Simulation summary

rev-vdW-DF2 gives scission of surface-bound CHCHCO into surface-bound C₂H₂ and CO on Ir(100) a C···C distance in the TS, breaking bond of 1.70 angstrom, a magnitude of the imaginary frequency at the transition state in the rigid-slab approximation of 264 1/cm, a total net Bader charge of the adsorbed species in the TS geometry of -0.52 e and a ΔZPE‡ (forward) of -0.03 eV.
rev-vdW-DF2 gives scission of surface-bound CCCHCHCC into surface-bound CCHCHCC and a carbon adatom on Rh(100) a C···C distance in the TS, breaking bond of 1.92 angstrom, a magnitude of the imaginary frequency at the transition state in the rigid-slab approximation of 358 1/cm, a total net Bader charge of the adsorbed species in the TS geometry of -1.02 e and a ΔZPE‡ (forward) of -0.08 eV.